{"formula": "alpha-cristobalite SiO2 (101) surface carrying 4.9 × 10¹⁴ single silanols/cm²", "case": "band of the bend of OH bonded to Mo (the higher in wavenumber of 2 such; one mode per cell) at the reacting site after the step O-MoCl3(OH)* + H2O → O-MoCl2(OH)2* + HCl (earlier: MoCl5 binds at O-H and loses Cl as HCl, then H2O replaces the grafted group's Cl with OH, releasing HCl), 1.6 nm² cell", "xc": "rev-vdW-DF2", "remark": "not checked against measurements; the product may have lower forms", "integrated IR absorption intensity per cell, polarised along the surface normal [km/mol]": 0.1}
{"formula": "bixbyite Y2O3", "case": "F–vacancy complex (F_{O}–V_{Y}), charge -1, spin 1/2, on the Y site with 6 O at a mean 2.28 Å, about C1 symmetry, nucleus: O with 4 Y at 2.26 to 2.32 Å, 2.79 Å from the atom with the most spin", "xc": "HSE06", "remark": "this charge is never the stable one", "isotropic ¹⁷O HFCC [MHz]": -6.39, "electron–nuclear dipolar coupling constant T for ¹⁷O (A∥ = A_iso + 2T) [MHz]": -7.39, "electric quadrupole interaction constant eQV_zz/h of O-17 [MHz]": -1.27, "nuclear quadrupole coupling asymmetry η": 0.24, "spin density integrated over the atom's Voronoi cell [electrons]": 0.041, "s contribution to the site's PAW-sphere spin magnetisation [electrons]": 0.001}
{"formula": "AuAl2", "sg": "Fm-3m, cubic", "case": "Ru substituting for Al, rich limits set by the pure elements or spontaneous vacancies, ignoring other compounds", "xc": "r2SCAN", "remark": "not checked against measurements", "heat of solution of bulk ruthenium at the Au-rich limit [eV]": 1.48, "heat of solution of bulk ruthenium at the Al-rich limit [eV]": 2.20}
{"formula": "O vacancy near the Al2O3/In-terminated InP(001) interface", "case": "4.6 Å into the amorphous Al2O3 from interface 1, the upper cation-terminated (001) face of InP against Al2O3, at a site bonded to 3 Al", "xc": "HISS", "remark": "one site in one model; one charge is only metastable; a charge may be bound only by the small cell; a lower structure may be missing; the same calculation in HSE06 missed its lab check", "Fermi level position above the InP VBM where the stable charge state changes between +2 and +1 [eV]": 3.20, "Fermi level position above the InP VBM where the stable charge state changes between +2 and 0 [eV]": 3.13}
{"formula": "pristine (111) facet of Ag", "case": "ordered monolayer of the amine C8H19N (R-NH2 → RNH2*, R = octyl), 5.56 molecules per nm², 2 per cell", "xc": "optB88-vdW on rev-vdW-DF2 geometries", "remark": "not checked against measurements; noisy by about 0.05 eV", "bare-substrate work function [eV]": 4.79}
{"formula": "amorphous gallium zinc oxide with an atomic Ga:Zn ratio of 1:2", "case": "Zn atom (neighbours O at 1.85, 1.85 and 1.91 Å; nearest metal Zn at 2.96 Å; 2.18 Å from the defect) at an O vacancy (charge +2; the missing O was bonded to 1 Ga and 2 Zn; nearest metals Zn at 1.8 Å, Ga at 1.9 Å, Zn at 2.2 Å, Ga at 3.1 Å and Zn at 3.4 Å)", "xc": "r2SCAN", "remark": "not checked against measurements; a learned potential made the glass; includes a lasting rearrangement of the glass; without the cell's charged background, about 0.2 eV higher per unit of positive charge; with the core hole its sign may differ", "initial-state Zn 1s core-level shift (CLS) from the mean Zn binding energy in the defect-free film [eV]": 1.17, "Zn 1s binding energy shift in the initial-state approximation, relative to the same atom without the defect [eV]": 1.46}
{"formula": "amorphous multicomponent oxide with In, Ga and Zn cations in a mole ratio of 4:1:1", "case": "defect-free, quenched sample 6", "xc": "r2SCAN ΔSCF", "remark": "such values missed their lab check; a learned potential made the glass", "Δ[EB(O 1s) − EB(In 3d)] (mean binding energies, relative to crystalline In2O3) [eV]": 0.03, "Δ[EB(O 1s) − EB(Ga 2p)] (mean binding energies, relative to crystalline β-Ga2O3) [eV]": -0.45, "Δ[EB(O 1s) − EB(Zn 2p)] (mean binding energies, relative to crystalline ZnO) [eV]": -0.49}
{"formula": "tantalum substituting for hafnium near the interface of amorphous HfO2 on amorphous SiO2", "case": "0.1 Å into the amorphous HfO2 from interface 2, at a site bonded to 7 O", "xc": "HSE06", "remark": "one site in one model", "integrated spin density in charge state 0 [μ_B]": 1, "shortest bond distance from the Ta atom, to a neighbouring O, charge state 0 [Å]": 1.910, "net atomic charge on the Ta atom from IAO population analysis, charge state 0 [e]": 1.62, "peak single-atom spin from Hirshfeld population analysis, on Ta, in the 0 charge state [μ_B]": 0.78}